According to DLPNO-CCSD(T)/CBS//B3LYP-D4 plus ωB97M-V/SMD solvation, GeH2(SiH3)–SiH3 + H2O (aqueous Ge–Si cleavage, SiGe cluster model) (1 M etchant, no further explicit water, direct path not via an adduct) (remark: this method missed its lab check; ωB97M-V's barriers for Ge and SiGe are far above those from measured etch rates) has a Gibbs free energy barrier at 25 °C (largest rise from the reactants or any preceding minimum) of 230.1 kJ/mol and a log10 k (Eyring, per bond, k in s⁻¹, 25 °C, pure water) of -27.5.
At the PBE0-D3(BJ)/SMD//B3LYP-D4 level, the aqueous cleavage of the Si-O bond of Si(OH)3-OSi(OH)2F (a cluster model of SiO2) by HF2⁻ (3 further explicit waters, etchant at 1 mol/L, an alternative to the lowest path found, associative path) (remark: this method missed its lab check) shows a Gibbs free energy barrier at 25 °C (largest rise from the reactants or any preceding minimum) of 57.1 kJ/mol.
According to DLPNO-CCSD(T)/CBS//B3LYP-D4 plus ωB97M-V/SMD solvation, the aqueous cleavage of the Si-N bond of Si(NHSiH3)2(OH)-NHSiH3 (a cluster model of silicon nitride) by acid hydrolysis with H3O⁺ (3 further explicit waters, etchant at 1 mol/L, an alternative to the lowest path found, associative path) (remark: this method missed its lab check; ωB97M-V's Si-N barriers are far below those from measured etch rates) has a Gibbs free energy barrier at 25 °C (largest rise from the reactants or any preceding minimum) of 51.2 kJ/mol.
According to ωB97M-V/SMD//B3LYP-D4, HF-mediated Si–Ge bond scission in the SiGe model cluster Si(GeH3)(OH)2-GeH3 in water (1 M etchant, no further explicit water, direct path not via an adduct) (remark: this method missed its lab check; ωB97M-V's barriers for Ge and SiGe are far above those from measured etch rates) has a Gibbs free energy barrier at 25 °C (largest rise from the reactants or any preceding minimum) of 156.5 kJ/mol, a log10 of the pseudo-first-order Eyring rate constant per bond in s⁻¹ at 25 °C and 1 mol/L etchant of -14.6 and an Eyring log(k_2/M⁻¹ s⁻¹) per bond at 25 °C and infinite dilution of -14.6.
At the r2SCAN-D4/SMD//B3LYP-D4 level, Si-N cleavage by aqueous HF/HCl in a Si(CH3)3-NHSiH3 cluster representing SiCN (adduct-free direct pathway, 1 M etchant as a preformed complex, 3 added explicit waters) (remark: this method missed its lab check; ωB97M-V's Si-N barriers are far below those from measured etch rates) shows a Gibbs free energy barrier at 25 °C (largest rise from the reactants or any preceding minimum) of 38.7 kJ/mol and a common logarithm of the transition-state theory (TST) rate per bond per second with 1 molar pre-associated etchant at 25 °C of 6.0.
At the PBE0-D3(BJ)/SMD//B3LYP-D4 level, H2O2 oxidation of the Ge–Ge linkage of GeH2(GeH3)-GeH3 (a molecular model of germanium) in water (oxidation by a one-step mechanism, 1 mol dm⁻³ etchant, 3 explicit water molecules added) (remark: this method missed its lab check; another saddle is lower in this method; ωB97M-V's barriers for Ge and SiGe are far above those from measured etch rates) shows a Gibbs free energy barrier at 25 °C (largest rise from the reactants or any preceding minimum) of 167.7 kJ/mol and a log10 of the pseudo-first-order Eyring rate constant per bond in s⁻¹ at 25 °C and 1 mol/L etchant of -16.6.
At the ωB97M-V/SMD//B3LYP-D4 level, the aqueous cleavage of the Ti-N bond of Ti(OH)3-NHTi(OH)3 (a cluster model of the oxidised surface of a nitride of Ti) by Cl⁻ (3 further explicit waters, etchant at 1 mol/L, a path on which the metal first binds the new group) (remark: this method missed its lab check; the metal has fewer neighbors than in many solids, so may react far more easily than its film; the metal may hold too few waters; ωB97M-V's barriers on metals are below measured ones; forms with a further bridge, which can be much lower, were left out) shows a Gibbs free energy barrier at 25 °C (largest rise from the reactants or any preceding minimum) of 33.0 kJ/mol and a log10 of the pseudo-first-order Eyring rate constant per bond in s⁻¹ at 25 °C and 1 mol/L etchant of 7.0.
At the LC-ωPBE-D3(BJ)/SMD//B3LYP-D4 level, HF2⁻-induced splitting of GaCl2(H2O)-NHGa(OH)2(H2O) (GaN model cluster) at its Ga–N bond under aqueous conditions (explicit solvation by 3 extra H2O, etchant conc. 1 M, alternate mechanism to the lowest found, via initial addition of the new ligand to the metal) (remark: this method missed its lab check; the metal has fewer neighbors than in many solids, so may react far more easily than its film; the metal may hold too few waters; ωB97M-V's barriers on metals are below measured ones; forms with a further bridge, which can be much lower, were left out) shows a Gibbs free energy barrier at 25 °C (largest rise from the reactants or any preceding minimum) of 58.5 kJ/mol.